Calculated properties

At the MS0 level, the (10-10) surface of Sc3Ga (P63/mmc) (10.7 Å film) shows a WF of 3.23 eV.

According to HSE, the Au₂PtLa₈(110) surface (No. 12) (15.0 Å thick film) has a WF of 2.73 eV.